Crystal; Symmetry; System; Functional; Remark; Result
Ta-W-Co compound Ta3WCo2; No. 42; ε_biax = -1.5% in the (001) plane; PBEsol+DMFT; -; "largest lasting moment of a d shell in the paramagnet 0.075 μB; largest instantaneous moment of a d shell 1.438 μB; mass enhancement of the quasiparticles 1.075"
TaTiGe2Si2; C2; on the lattice of ZrTiGe2Si2; PBEsol+DMFT; -; "largest lasting moment of a d shell in the paramagnet 0.072 μB; largest instantaneous moment of a d shell 1.625 μB; mass enhancement of the quasiparticles 1.051"
Nb-Pt-Ga compound NbPtGa; No. 216; +1% [001] uniaxial strain; PBEsol+DMFT; -; "largest lasting moment of a d shell in the paramagnet 0.000 μB; largest instantaneous moment of a d shell 1.724 μB"
manganese hafnium bromide (MnHfBr6); No. 148; in the MnPtBr6 lattice; PBEsol+DMFT; -; "largest lasting moment of a d shell in the paramagnet 4.834 μB; largest instantaneous moment of a d shell 4.851 μB"
indium nickel vanadium bromide (InNiVBr6); No. 149; -; PBEsol+DMFT; not the ground state; "largest lasting moment of a d shell in the paramagnet 2.979 μB; largest instantaneous moment of a d shell 3.119 μB"
T′-CuLa2O4; -; -; PBEsol+DMFT; -; "largest lasting moment of a d shell in the paramagnet 0.152 μB; largest instantaneous moment of a d shell 0.728 μB; mass enhancement of the quasiparticles 1.453"
MoWSiGe3; No. 8; -; PBEsol+DMFT; -; "largest lasting moment of a d shell in the paramagnet 0.057 μB; largest instantaneous moment of a d shell 1.697 μB; mass enhancement of the quasiparticles 1.031"
niobium boride (Nb2B3); No. 44; in the W2B3 lattice; PBEsol+DMFT; -; "largest lasting moment of a d shell in the paramagnet 0.104 μB; largest instantaneous moment of a d shell 1.683 μB; mass enhancement of the quasiparticles 1.060"
Y-Pt-Ni compound Y3PtNi2; No. 123; -; PBEsol+DMFT; -; "largest lasting moment of a d shell in the paramagnet 0.068 μB; largest instantaneous moment of a d shell 1.007 μB; mass enhancement of the quasiparticles 1.151"
cesium copper aluminum fluoride (CsCuAlF6); No. 5; -; PBEsol+DMFT; -; "largest lasting moment of a d shell in the paramagnet 0.970 μB; largest instantaneous moment of a d shell 0.986 μB"
Ti-Ta-Mo compound TiTa2Mo; No. 71; -; PBEsol+DMFT; -; "largest lasting moment of a d shell in the paramagnet 0.123 μB; largest instantaneous moment of a d shell 1.726 μB; mass enhancement of the quasiparticles 1.073"
Ti2Rh; I4/mmm; -3.6% biaxial strain in the (001) plane; PBEsol+DMFT; -; "largest lasting moment of a d shell in the paramagnet 0.045 μB; largest instantaneous moment of a d shell 1.620 μB; mass enhancement of the quasiparticles 1.138"
lanthanum cobalt nickel selenide (La2CoNiSe6); No. 148; -; PBEsol+DMFT; -; "largest lasting moment of a d shell in the paramagnet 0.502 μB; largest instantaneous moment of a d shell 1.455 μB; mass enhancement of the quasiparticles 1.513"
Mn4Mg4Si3Ge; No. 107; -; PBEsol+DMFT; not the ground state; "largest lasting moment of a d shell in the paramagnet 2.205 μB; largest instantaneous moment of a d shell 2.762 μB"
Hf2PdTe3Se3; R3; -; PBEsol+DMFT; -; "largest lasting moment of a d shell in the paramagnet 0.008 μB; largest instantaneous moment of a d shell 0.875 μB"
Ti-W compound TiW4; No. 166; -; PBEsol+DMFT; -; "largest lasting moment of a d shell in the paramagnet 0.086 μB; largest instantaneous moment of a d shell 1.581 μB; mass enhancement of the quasiparticles 1.031"